AbbA BccB stacking of GaSe-type Ga2SSe (S-Ga-Ga-Se from the bottom) on GaSe-type Ga2SSe (Se-Ga-Ga-S from the bottom), anion positions in capital letters, lowest atomic plane first by rev-vdW-DF2 with spin-orbit coupling (remark: not checked against measurements) -> valence band maximum relative to the vacuum above (at 0.14 of the way from Γ to K) -5.758 eV, share of the valence band maximum on layer 1 from the bottom 50 %, share of the valence band maximum on layer 2 from the bottom 50 %, conduction band minimum relative to the vacuum above (at Γ) -4.108 eV, share of the conduction band minimum on layer 1 from the bottom 49 %, share of the conduction band minimum on layer 2 from the bottom 51 %
bilayer of GaSe-type GaInS2 (S-In-Ga-S from the bottom) on SnSe2 in AbC AccA stacking, bottom-up stacking notation, uppercase anions, strained into a commensurate 1×1 cell by rev-vdW-DF2 (remark: not checked against measurements) -> valence band maximum relative to the vacuum above -5.753 eV, conduction band minimum relative to the vacuum above -5.120 eV
a bilayer of GaSe-type GaInTe2 (Te-Ga-In-Te from the bottom) in AbbA BaaB stacking, sites lettered from the bottom, anions in capitals by HSE06 on r2SCAN+rVV10 geometries (remark: not checked against measurements) -> valence band maximum relative to the vacuum above (at 0.12 of the way from Γ to K) -5.537 eV, share of the valence band maximum on layer 1 from the bottom 42 %, share of the valence band maximum on layer 2 from the bottom 58 %, conduction band minimum relative to the vacuum above (at M) -4.018 eV, share of the conduction band minimum on layer 1 from the bottom 59 %, share of the conduction band minimum on layer 2 from the bottom 41 %
ZrSSe-on-HfSe2 bilayer, AbC BcA stacked, with the ZrSSe layer ordered S-Zr-Se upward, bottom-up stacking notation, uppercase anions, strained into a commensurate 1×1 cell by rev-vdW-DF2 with spin-orbit coupling (remark: not checked against measurements; rough, as the gap is nearly or fully closed) -> valence band maximum relative to the vacuum above (at Γ) -5.537 eV, share of the valence band maximum on layer 1 from the bottom 99 %, share of the valence band maximum on layer 2 from the bottom 1 %, conduction band minimum relative to the vacuum above (at M) -5.451 eV, share of the conduction band minimum on layer 1 from the bottom 33 %, share of the conduction band minimum on layer 2 from the bottom 67 %
vdW heterobilayer (top layer MgBr2, bottom layer ZrSe2, 0° twist, AbC BcA stacking), bottom-up stacking notation, uppercase anions, strained into a commensurate 1×1 cell by r2SCAN+rVV10 (remark: not checked against measurements) -> valence band maximum relative to the vacuum above (at Γ) -5.946 eV, share of the valence band maximum on layer 1 from the bottom 100 %, share of the valence band maximum on layer 2 from the bottom 0.00 %, conduction band minimum relative to the vacuum above (at M) -5.081 eV, share of the conduction band minimum on layer 1 from the bottom 100 %, share of the conduction band minimum on layer 2 from the bottom 0.00 %
ZrSSe (S-Zr-Se from the top) on PtSe2 in the AbC AbC stacking, bottom-up stacking notation, uppercase anions, strained into a commensurate 1×1 cell by LDA (remark: not checked against measurements; rough, as the gap is nearly or fully closed) -> valence band maximum relative to the vacuum above -5.532 eV, conduction band minimum relative to the vacuum above -5.428 eV
AbC BcA-stacked parallel bilayer of CdI2-structured ZnBr2 on HfSe2, bottom-up stacking notation, uppercase anions, strained into a commensurate 1×1 cell by optB86b-vdW (remark: not checked against measurements) -> valence band maximum relative to the vacuum above -5.568 eV, conduction band minimum relative to the vacuum above -5.079 eV
a bilayer of GaSe-type In2SeTe (Te-In-In-Se from the bottom) on GaSe-type In2SeTe (Se-In-In-Te from the bottom) in AbbA BaaB stacking, sites lettered from the bottom, anions in capitals by rev-vdW-DF2 (remark: not checked against measurements) -> valence band maximum relative to the vacuum above -5.695 eV, conduction band minimum relative to the vacuum above -4.937 eV
AbC AbC parallel bilayer of CdI2-structured PbCl2, anion positions in capital letters, lowest atomic plane first by rev-vdW-DF2 (remark: not checked against measurements) -> valence band maximum relative to the vacuum above -7.419 eV, conduction band minimum relative to the vacuum above -4.564 eV
AbC AcB-stacked PtSSe on HfS2, with PtSSe ordered S-Pt-Se from the bottom, bottom-up stacking notation, uppercase anions, strained into a commensurate 1×1 cell by LDA (remark: not checked against measurements) -> valence band maximum relative to the vacuum above -5.514 eV, conduction band minimum relative to the vacuum above -4.830 eV
bilayer of WSiGeN4 (N-Ge-N-W-N-Si-N from the bottom) on WSi2N4 in AbBcBbA BcCaCcB stacking, bottom-up stacking notation, uppercase anions, strained into a commensurate 1×1 cell by rev-vdW-DF2 (remark: not checked against measurements) -> valence band maximum relative to the vacuum above -4.589 eV, conduction band minimum relative to the vacuum above -3.409 eV
6-layer MoS2 with stacking sequence AbA-BcB-AbA-BcB-CaC-AbA, anion positions in capital letters, lowest atomic plane first by optB86b-vdW (remark: not checked against measurements) -> valence band maximum relative to the vacuum above -5.588 eV, conduction band minimum relative to the vacuum above -4.659 eV